Calculated properties

Calculations on the (301) surface of Sr23SiO24 in Amm2, No. 38 with DFT (r2SCAN) (remark: may be polar) yield an E_surf of 0.60 J m⁻².
With DFT (r2SCAN), we obtain for the (001) surface of MgCoAlO4 in P4122 (no spin) (remark: may be polar) an E_surf of 2.21 J m⁻².
With DFT (r2SCAN), we obtain for the (001) surface of Ti3WGe4Sb4 in P4mm an E_surf of 0.85 J m⁻².
Calculations on the (11-20) surface of BeSi4Te in P3m1, No. 156 with r2SCAN+rVV10 yield an E_surf of 1.34 J m⁻².
Calculations on the (112) surface of calcium metastannate (CaSnO3) in Pnma, No. 62 with DFT (r2SCAN) yield an E_surf of 1.45 J m⁻².
Calculations on the (0001) surface of Fe4Ni5Al10 in R-3m, No. 166 with DFT (r2SCAN) yield an E_surf of 1.84 J m⁻².
With DFT (r2SCAN), we obtain for the (130) surface of Sc2ZrGe3 in Pnma, No. 62 an E_surf of 1.21 J m⁻².
With r2SCAN+U, we obtain for the (010) surface of La2NiHfO6 in P21/c, No. 14 an E_surf of 1.29 J m⁻².
Calculations on the (120) surface of MgAl2Si2O8 in Cmce, No. 64 (another cut) with DFT (r2SCAN) yield an E_surf of 2.52 J m⁻².
With DFT (r2SCAN), we obtain for the (001) surface of Rb4Ir4Pt4Ge3SiAs4 in P4mm, No. 99 an E_surf of 0.33 J m⁻².
Calculations on the (10-14) surface of Cs2TiW3O12 in R3m, No. 160 with DFT (r2SCAN) yield an E_surf of 0.68 J m⁻².
Calculations on the (150) surface of Be2GaGeSiN5 in C222, No. 21 with DFT (r2SCAN) yield an E_surf of 2.56 J m⁻².
With DFT (r2SCAN), we obtain for the (100) surface of Tl9GaTi3O12 in Pm, No. 6 an E_surf of 0.19 J m⁻².
With DFT (r2SCAN), we obtain for the (001) surface of SmWN3 in Pna21, No. 33 (remark: may be polar) an E_surf of 1.78 J m⁻².
With DFT (r2SCAN), we obtain for the (001) surface of MnFe3N4 in Pmc21 an E_surf of 1.39 J m⁻².
Calculations on the (110) surface of ZrFeCo in Imma, No. 74 with DFT (r2SCAN) yield an E_surf of 2.39 J m⁻².
Calculations on the (01-18) surface of LuSc2WRu4 in R-3m, No. 166 with DFT (r2SCAN) yield an E_surf of 2.32 J m⁻².
With DFT (r2SCAN), we obtain for the (100) surface of Ag3NbS4 in P-43m, No. 215 an E_surf of 0.34 J m⁻².
With DFT (r2SCAN), we obtain for the (0001) surface of LaZr2N3 in P-3m1, No. 164 an E_surf of 1.68 J m⁻².
Calculations on the (211) surface of Cu2InO4 in I41/a, No. 88 with r2SCAN+U+rVV10 yield an E_surf of 1.45 J m⁻².
With DFT (r2SCAN), we obtain for the (0001) surface of O3-lithium chromite an E_surf of 1.17 J m⁻².
With r2SCAN+rVV10, we obtain for the (11-2) surface of Ba4P2S in Cc, No. 9 (remark: may be polar) an E_surf of 0.71 J m⁻².
Calculations on the (12-30) surface of TaNbN2 in P-6, No. 174 with DFT (r2SCAN) yield an E_surf of 3.01 J m⁻².
Calculations on the (100) surface of ScNi3 in P-4m2, No. 115 with DFT (r2SCAN) yield an E_surf of 2.05 J m⁻².